Simulation summary

formula; symmetry; system; functional; remark; surface energy σ [J/m2]
CaTl2I4; C2/m; (100)-oriented surface, t_film = 13.0 Å; HSE06; doubtful: it includes the strain energy of another functional's geometry; 0.04
Y2C; Fd-3m; (001)-oriented surface, t_film = 5.1 Å; MACE-MPA-0 (machine-learned potential); -; 0.90
GdPdTl; P-62m; (10-10) surface, 20.0 Å film; r2SCAN; -; 1.20
MgCd4Se2Te3; Cm; (010) surface, 8.9 Å film; HISS; doubtful: it includes the strain energy of another functional's geometry; 0.30
Co5NiAl6; P2/m; (100)-oriented surface, t_film = 12.0 Å; r2SCAN+rVV10; doubtful: it includes the strain energy of another functional's geometry; 2.50
NbMoSi; Pnma; (001) surface, 8.0 Å film; HSE12s; doubtful: it includes the strain energy of another functional's geometry; 2.71
HgAs2; P-3m1; (11-20)-oriented surface, t_film = 9.2 Å; PET-OMAD-S+D3(BJ) (machine-learned potential); -; 0.70
HgGaSbTe; R3m; (11-20) surface, 4.4 Å film; PBEsol; -; 0.27
BaSiF6; Fm-3m; (001)-oriented surface, t_film = 12.8 Å; LDA; doubtful: it includes the strain energy of another functional's geometry; 0.31
AgAuCuSn; P2_1/m; (100)-oriented surface, t_film = 10.2 Å; PET-OMAD-S (machine-learned potential); -; 0.64
Mg2YPd4Al; R-3m; (11-20) surface, 9.0 Å film; HSE06; doubtful: it includes the strain energy of another functional's geometry; 1.10
HgAsP; R3m; (11-20)-oriented surface, t_film = 7.0 Å; MACE-MPA-0 (machine-learned potential); -; 0.30